Computed values

NbMo (P21/m) / r²SCAN / density of states within about 0.2 eV of the Fermi energy 0.614 states/eV per atom / avg. Fermi velocity v_F 6.564 10⁵ m/s / Hill shear modulus 72.84 GPa / VRH-averaged elastic modulus E 196.9 GPa / polarization-averaged intraband plasma energy 7.827 eV / orientation-averaged ρλ product 6.946 10⁻¹⁶ Ω m²
Ba (Im-3m) / DFT-LDA / density of states within about 0.2 eV of the Fermi energy 1.276 states/eV per atom / avg. Fermi velocity v_F 4.014 10⁵ m/s / Hill shear modulus 6.78 GPa / VRH-averaged elastic modulus E 16.69 GPa / elastic stiffness constant C11 14.02 GPa / elastic stiffness constant C12 8.51 GPa [observed: shear modulus = 4.84 GPa, Young's modulus = 12.4 GPa (BCC, 298 K), C11 = 12.6 GPa (single crystal), C12 = 8 GPa (single crystal)]
β-SrSi2 (I41/amd) / GGA-PBEsol / density of states within about 0.2 eV of the Fermi energy 0.274 states/eV per atom / polarization-averaged intraband plasma energy 3.579 eV / bare in-plane plasma frequency ω_p,ab 3.895 eV / c-axis Drude plasma frequency 2.842 eV / orientation-averaged ρλ product 24.96 10⁻¹⁶ Ω m² / basal-plane resistivity scaling figure of merit (ρ_0λ) 21.73 10⁻¹⁶ Ω m²
HfZrCN (No. 123) / GGA-PBEsol / density of states within about 0.2 eV of the Fermi energy 0.234 states/eV per atom / avg. Fermi velocity v_F 8.521 10⁵ m/s / Hill shear modulus 193.6 GPa / VRH-averaged elastic modulus E 465.7 GPa / elastic stiffness constant C11 508.5 GPa / elastic stiffness constant C12 166.2 GPa